{"formula": "acid hydrolysis of the Si-O bond in the silicon oxynitride cluster model Si(OH)3-OSi(NH2)3 by aqueous H3O⁺", "case": "associative pathway, 3 additional explicit waters, etchant concentration 1 mol/L", "xc": "r²SCAN-D4/SMD//B3LYP-D4", "remark": "this method missed its lab check; the change with temperature is unreliable", "log10 of the pseudo-first-order Eyring rate constant per bond in s⁻¹ at 80 °C and 1 mol/L etchant": -1.3, "log10 of the pseudo-first-order Eyring rate constant per bond in s⁻¹ at 160 °C and 1 mol/L etchant": 1.5}